Computed values

compound  functional  remark  result
TmMg(110) on a MgAg(110) substrate  r²SCAN+rVV10  -  ideal work of separation (W_sep) 2.05 J/m2; shortest interatomic distance across the interface 2.90 angstrom; ΔΦ (film relative to the substrate) -0.385 eV
Pd(111) on a NbTe4(100) substrate, fit 3  r²SCAN+rVV10  -  ideal work of separation (W_sep) 1.67 J/m2; shortest interatomic distance across the interface 2.49 angstrom; ΔΦ (film relative to the substrate) 0.552 eV
Ta2N(0001) on an α-W(110) substrate, fit 2  r²SCAN+rVV10  -  ideal work of separation (W_sep) 6.70 J/m2; shortest interatomic distance across the interface 2.74 angstrom; ΔΦ (film relative to the substrate) -0.00872 eV
I41/a SrMoO4(001) on Fm-3m BaO(100)  r²SCAN+rVV10  -  ideal work of separation (W_sep) 0.748 J/m2; shortest interatomic distance across the interface 2.53 angstrom; interface dipole potential 1.60 eV
LaSF(101) on a CuInSe2(110) substrate, fit 3  r²SCAN+rVV10  -  ideal work of separation (W_sep) 0.617 J/m2; shortest interatomic distance across the interface 2.28 angstrom; interface dipole potential -0.449 eV
P42/nmc ZrO2(001) on P63mc CdSe(11-20)  r²SCAN+rVV10  -  ideal work of separation (W_sep) 0.562 J/m2; shortest interatomic distance across the interface 2.29 angstrom; interface dipole potential 0.0148 eV
I4/mmm MoSi2(001) on Pmn21 Cu2HgSiSe4(010)  r²SCAN+rVV10  this method failed a lab check: work of separation  ideal work of separation (W_sep) 0.972 J/m2
Fm-3m Cu(110) on R-3 ZnPtF6(01-12)  r²SCAN+rVV10  this method failed a lab check: work of separation  ideal work of separation (W_sep) 1.39 J/m2
KBiS2(10-14) on a BaMg2P2(10-11) substrate  r²SCAN+rVV10  -  ideal work of separation (W_sep) 0.740 J/m2; shortest interatomic distance across the interface 2.47 angstrom; interface dipole potential 0.198 eV
In(101) on a HoRh(110) substrate  r²SCAN+rVV10  -  ideal work of separation (W_sep) 2.00 J/m2; shortest interatomic distance across the interface 2.64 angstrom; ΔΦ (film relative to the substrate) 0.251 eV
Na3OCl(110) on a SnO2(110) substrate, fit 2  r²SCAN+rVV10  -  ideal work of separation (W_sep) 0.659 J/m2; shortest interatomic distance across the interface 2.25 angstrom; interface dipole potential -2.53 eV
Zr3GeO8(001) on a SrZn2As2(0001) substrate  r²SCAN+rVV10  -  ideal work of separation (W_sep) 0.911 J/m2; shortest interatomic distance across the interface 2.02 angstrom
XeIF7(110) on a HfO2(010) [Pbca] substrate, fit 2  r²SCAN+rVV10  -  ideal work of separation (W_sep) 1.16 J/m2; shortest interatomic distance across the interface 1.90 angstrom; interface dipole potential 0.375 eV
hexagonal CdSe(10-10) on a tetragonal HfO2(101) substrate, fit 3  r²SCAN+rVV10  -  ideal work of separation (W_sep) 0.510 J/m2; shortest interatomic distance across the interface 2.23 angstrom; interface dipole potential 0.358 eV
hexagonal Si3N4(11-20) on a SnO2(100) substrate  r²SCAN+rVV10  -  ideal work of separation (W_sep) 2.02 J/m2; shortest interatomic distance across the interface 1.59 angstrom; interface dipole potential -0.00763 eV
I41/amd BaCu2O2(001) on F-43m CdS(100)  r²SCAN+rVV10  -  ideal work of separation (W_sep) 1.36 J/m2; shortest interatomic distance across the interface 2.09 angstrom; interface dipole potential -1.46 eV
C2/m TaAs2(20-1) on I4/mmm Ba2ZrS4(001)  r²SCAN+rVV10  this method failed a lab check: work of separation  ideal work of separation (W_sep) 0.698 J/m2
FeCo(110) on a NiO(100) substrate  r²SCAN+rVV10  this method failed a lab check: work of separation  ideal work of separation (W_sep) 2.26 J/m2
I41/amd Sn(100) on P-3m1 Ti2O(10-10)  r²SCAN+rVV10  -  ideal work of separation (W_sep) 3.27 J/m2; shortest interatomic distance across the interface 2.67 angstrom; ΔΦ (film relative to the substrate) 0.359 eV
HfRu(110) on a ZrRu(110) substrate, fit 2  r²SCAN+rVV10  -  ideal work of separation (W_sep) 4.38 J/m2; shortest interatomic distance across the interface 2.79 angstrom; ΔΦ (film relative to the substrate) 0.157 eV
CuPd(110) on TaN-ended TaN(11−21) (ε-TaN structure)  r²SCAN+rVV10  -  separation work 3.08 J/m2; metal–substrate work of adhesion Wa (not exceeding 2σ_metal) 3.08 J/m2; angle of contact 54.5 deg; equilibrium interfacial distance d0 2.03 angstrom
HfS2(0001) on a CaCd2Sb2(0001) substrate  r²SCAN+rVV10  -  ideal work of separation (W_sep) 0.449 J/m2; shortest interatomic distance across the interface 2.80 angstrom; interface dipole potential 1.09 eV
Ag(100) on a BaO(100) substrate  r²SCAN+rVV10  this method failed a lab check: work of separation  ideal work of separation (W_sep) 0.602 J/m2
Ia-3 Ho2O3(110) on Fm-3m MgO(100)  r²SCAN+rVV10  -  ideal work of separation (W_sep) 0.996 J/m2; shortest interatomic distance across the interface 2.10 angstrom; interface dipole potential -0.298 eV